monoclinic KInP2S7 (#5), biaxial ε_∥ = -2.25%, (001) plane by GGA-PBEsol (remark: doubtful) → shortest K nearest-neighbour distance 3.299 Å, d_max from K to its first coordination shell 3.492 Å
monoclinic KO3Cl by GGA-PBEsol → shortest K nearest-neighbour distance 2.790 Å, d_max from K to its first coordination shell 3.132 Å
K2Sn2Se5 (C2/c) by GGA-PBEsol → shortest K nearest-neighbour distance 3.270 Å, d_max from K to its first coordination shell 4.159 Å